{"compound": "zinc-blende GaAs", "space_group": "F-43m", "system": "interstitial W, net spin 2 μB at charge +2 and 1 μB at charge +1", "method": "HSE06 + one-dimensional multiphonon theory", "remark": "from an extrapolated curve; such values missed their lab check badly, and real capture can be far faster", "direct multiphonon hole capture cross-section at 300 K, charge state +1 [cm²]": 8.3e-18, "direct multiphonon hole capture cross-section at 150 K, charge state +1 [cm²]": 3.2e-19, "direct multiphonon hole capture cross-section at 450 K, charge state +1 [cm²]": 3.7e-17, "direct multiphonon hole capture coefficient at 300 K for the defect in charge state +1 [cm³/s]": 1.3e-10, "Ea of the hole-capture cross-section σp(T) around 300 K (initial charge state q = +1) [eV]": 0.11}
{"compound": "β-Si3N4(0001) with NH2 and NH coverages of 6.0 and 6.0 nm⁻²", "system": "band of the antisymmetric Si-N stretch of NH2 bonded to two Si (one mode per cell) at the reacting site before the step N-MoF5* + NH3 → N-MoF4(NH2)* + HF (earlier: MoF6 binds at N-H and loses F as HF; one surface proton had also moved), 1.5 nm² cell", "method": "DFT (PBEsol)", "remark": "not checked against measurements; less sure, as it couples to atoms that were held", "integrated IR absorption intensity per cell, polarised along the surface normal [km/mol]": 1.7}